Calculated properties

DFT (r2SCAN) run on thortveitite-type Cd2V2O7 finished: single-crystal elastic constant C46 = 3.6 GPa